| crystal | functional | result |
|---|---|---|
| Si¹⁺–Si¹⁺–O migration pathway of S in Si(110)/SiO2 interface model D (entry 17, r(Si–Si) = 2.40 Å, θ(Si–O–Si) = 128°) at ε = +4.0% | HSE06 (CP2K, on a learned potential's structure, mesh: 2) | hop reaction energy (E_FS − E_IS) 2.47 eV; diffusion barrier 3.90 eV |
| oxygen adsorbed on +6.5%-strained Re(0001) with a subsurface Ti layer | PET-MAD (a learned potential) | adsorption energy of atomic oxygen at 1/4 monolayer coverage -5.40 eV; differential O adsorption energy from 1/4 to 1/2 ML -4.83 eV; incremental adsorption energy of O from 1/2 to 1 ML coverage -3.49 eV; wavenumber of the perpendicular mode of adsorbed O at 1/4 ML 452 cm⁻¹ |
| Σ9(221) grain boundary in Cu with C in hole 1 and C in hole 3 and O for its roomy atom, in a 3-fold cell | PET-MAD (a learned potential) | segregation energy normalized by the number of defects -0.671 eV; grain boundary energy 0.315 J/m^2; grain boundary expansion 0.593 Å |
| boron impurity occupying silicon site 1 in plane 2, surrounded by 4 Si, at an amorphous Ti0.50Si0.50 contact on silicon (sample 14) | r²SCAN (VASP, unrelaxed) | segregation energy ΔE_seg vs. bulk -0.74 eV; change in electron Schottky barrier height 0.174 eV |
| arsenic diffusion along the Si³⁺–O–Si⁴⁺ bridge (no. 6, bond angle 131°) in SiO2/Si(110) interface model A | r²SCAN (VASP, relaxed, arrangements: 3, test path: True) | hop reaction energy (E_FS − E_IS) 0.282 eV; diffusion barrier 0.747 eV |
| substitutional Ga on Si site 8 (7 Ti and 2 Si neighbors) in the film of the amorphous Ti0.50Si0.50/Si contact (sample 15) | a tunnelling model on r²SCAN (our DFT code, on VASP's structure, k points: 4) | log₁₀[ρ_c/(Ω cm²)] -8.98 |
| H hop via Si(0)–Si(II)–CH2 (CH2 substituting for O) in Si(110)/SiO2 interface model H (entry 20, Si–Si = 2.40 Å, Si–O–Si = 129°) at a strain of +3.0% | DFT-HSE06 | hop reaction energy (E_FS − E_IS) 0.382 eV; diffusion barrier 1.62 eV |
| O–Si⁴⁺–O hop of boron around site 34 (∠Si–O–Si = 150° and 149°) in model C of a thick, rough Si(001)–SiO2 interface with a net charge of +1 | HSE06 (VASP, on relaxed structures) | hop reaction energy (E_FS − E_IS) -2.13 eV; diffusion barrier 1.26 eV |
| O2 on a one-atom-thick Re overlayer on Os(0001) (strained by -4.5%, O adatoms at 1/2 ML) | PET-MAD (a learned potential) | E_a for O2 dissociation 0.00 eV; O2 dissociative chemisorption energy -7.36 eV |
| O/Re(1 ML)/W(110) | r²SCAN (VASP, four layers) | adsorption energy of atomic oxygen at 1/4 monolayer coverage -3.57 eV; wavenumber of the perpendicular mode of adsorbed O at 1/4 ML 507 cm⁻¹ |
| Cu Σ5(100) twist GB | PET-MAD (a learned potential) | grain boundary expansion 0.289 Å |
| Σ17(334) grain boundary in molybdenum containing an interstitial sulfur impurity at site 3 | LDA (CP2K, on a learned potential's structure) | specific grain boundary resistance 0.8706 fΩ m² |